[rev-vdW-DF2 on r²SCAN+rVV10 geometries] Al3O3N in the amorphous state, reaction Al-O + H2O → Al-OH + H-O of one molecule with one Al-O bond, one reaction site chosen for its low-lying saddle point, scissile bond 1.85 Å, target Al with a first shell of 4 O and 1 N, leaving O shared by 3 Al at 132° and 139° to the scissile bond (remark: the same calculation in r2SCAN+rVV10 missed its lab check on reaction energies; a learned potential made the glass; other bonds change too; the search is unsure in glasses with a metal): reaction energy (from the free gas and the empty glass, negative if favourable) = -0.27 eV
[rev-vdW-DF2//r²SCAN+rVV10] Si0.5Ge0.5(100)-(2×1), with one F on each dimer atom, etch step (*Ge)2(*GeF)SiF + F(g) → (*Ge)2SiF2 + *GeF• (F• breaking the Si-Ge dimer bond, from the Si side), initial first coordination shell of one Si: F at 1.59 Å and Ge at 2.38, 2.39, 2.46 Å, in-plane cell area 1.22 nm² (remark: not checked against measurements; one random arrangement of the alloy): reaction energy (from the separated reactants to the product) = -4.59 eV
[rev-vdW-DF2//r²SCAN+rVV10] W(110), with half a layer of O in threefold hollows (2×1), reaction aniline → C6H6N* + H* (by C-H scission, with the H going to the surface's O), 1.13 nm² cell (remark: not checked against measurements): reaction energy (from the separated reactants to the adsorbed products) = -0.22 eV
[optB88-vdW//rev-vdW-DF2] scission of surface-bound CH3C(C)CH into surface-bound CH3CC and CH on Ni(111) (remark: not checked against measurements): reaction energy (each species adsorbed separately) = 0.02 eV
[r²SCAN+rVV10//rev-vdW-DF2] the reaction Al(C2H5)3Cl* + RuCl3* → Al(C2H5)2Cl* + Ru(C2H5)Cl3* on Al-terminated RuAl(100) (remark: this method puts whole depositions too far uphill; a pose with a barely broken bond is lower; a bond is so stretched that an adsorbate may be little more than its pieces): reaction energy (each species adsorbed separately) = -1.36 eV
[r²SCAN+rVV10//rev-vdW-DF2] reaction ZrI3* → ZrI2* + I* on Si-terminated ZrSi2(021) (axes c < a < b) (remark: this method puts whole depositions too far uphill): reaction energy (each species adsorbed separately) = -0.26 eV
[optB88-vdW//r²SCAN+rVV10] bare platinum(111), reaction MoCl5 → MoCl4* + Cl* at a full inhibitor layer of acetylacetone (enol) (bound by Hacac → C5H7O2* + ½ H2; 2.4 per nm²), in-plane cell area 1.67 nm² (remark: not checked against measurements; a surface atom is drawn up, over an unknown barrier; the inhibitors move aside, over an unknown barrier): reaction energy (from the separated reactants to the adsorbed products) = 0.44 eV
[ωB97M-V//r²SCAN+rVV10] amorphous Al2O3 with 7.2 OH per nm², reaction O-H* + Mo(NtBu)2(NMe2)2 → O-Mo(NtBu)2(NMe2)* + HNMe2 (Mo(NtBu)2(NMe2)2 = bis(tert-butylimido)bis(dimethylamido)molybdenum) at a full inhibitor layer of ethanol (bound by EtOH + OH* → C2H5O* + H2O; 5.4 per nm²), less one molecule per cell,, 1.11 nm² cell (remark: not checked against measurements; one patch of a glass that a learned potential made; the slab has a lower form): reaction energy (from the separated reactants to the adsorbed products) = 0.35 eV, reaction energy (from the separated reactants to the separated products) = 0.88 eV